First-principles data

Formula	Space group	System	Functional	Remark	Result
ZrNiSb	Pnma	r²SCAN geometry, b < a < c setting	LAK	-	mean Fermi velocity 3.56 ×10⁵ m/s
Si	Fd-3m	PKA on the Si sublattice, 144-atom simulation box at 0 K, one trajectory at recoil energy 14.3 eV, 4 bonded Si neighbours, knock-on along [-1 -0.48 0.9] at 16° to the direction towards one of them, Si atom 2.3 Å forward along the recoil axis and 0.7 Å off it	r2SCAN molecular dynamics	-	kinetic energy of the struck atom (at 37.01 fs) 1.08 eV; kinetic energy of the struck atom (at 54.6 fs) 0.32 eV; kinetic energy of the struck atom (at 86.21 fs) 0.01 eV
dried a-SiO2 with strained, exposed Si sites and 1.4 free OH/nm²	-	tetrakis(dimethylamido)hafnium adsorbed on a full inhibitor layer of butanethiol (bound by BuSH → C4H9S* + H*; 0.7 per nm²), 1.45 nm² supercell	transition-state theory on HSE06-D3(BJ)//r2SCAN+rVV10	not checked against measurements; one patch of a glass that a learned potential made; the slab has a lower form; with estimated vibrations	Arrhenius activation energy of molecular desorption (250 °C) 2.02 eV; log10 of the rate constant of molecular desorption in s⁻¹ (150 °C) 0.4; log10 of the rate constant of molecular desorption in s⁻¹ (250 °C) 5.0; log10 of the rate constant of molecular desorption in s⁻¹ (350 °C) 8.1
t-ZrO2 (001) slab in vacuum (P42/nmc, 6 cation layers)	-	each surface loses 1 O per 26 Å² cell and gains 2 F per O lost, hkl referred to a 3.6 × 3.6 × 5.2 Å cell	r2SCAN on r2SCAN+rVV10 geometries	not checked against measurements; the film left that phase as it relaxed, and what it became depends on the search	excess energy per surface area (mean of both faces, relative to the crystal and free HF and H2O at 0 K) -0.237 J/m²; energy relative to the bulk monoclinic (P21/c) phase and free HF and H2O at 0 K 16.1 meV per cation; energy change from the bare film (per O replaced by 2 F, taking up HF and giving off H2O, negative if favorable) -2.616 eV; magnitude of the difference between its faces' vacuum levels 0.00 eV
the gas-phase dissociative electron attachment e⁻ + W(O)Me2 → WMe2 + O⁻	-	-	PBE0-D3(BJ)//ωB97X-D3(BJ)	not checked against measurements; a ground state's spin is unsure	thermochemical threshold energy at 0 K 6.09 eV
pair of neutral Al and Os atoms in vacuum	-	zero of energy at infinitely separated atoms, lowest electronic state obtained	scalar-relativistic r2SCAN	not checked against measurements	interaction energy (0.6 Å apart) 780.2 eV; interaction energy (0.7 Å apart) 459.7 eV; interaction energy (0.8 Å apart) 283.6 eV
HNMe2 adsorbed on amorphous InGaZnO4 with 6.9 OH per nm²	-	0.86 intact molecules per nm²	rev-vdW-DF2//r2SCAN+rVV10	not checked against measurements; one small patch, and a learned potential made the glass; the surface is metastable, as it has a lower form	adsorption energy (negative if bound) -1.04 eV
β-Si3N4	P63/m	B_N defect, 2c (on the threefold axis) N site, neutral, B relaxed off the site, 1e20 defects/cm³, 300 K, relaxation-time approximation	r2SCAN + T-matrix and Boltzmann transport	this method missed its lab check; this method makes the pure crystal's conductivity far too high	phonon frequency (below which 50% of the heat is carried) 3.8 THz; phonon mean free path (below which 50% of the heat is carried) 420 nm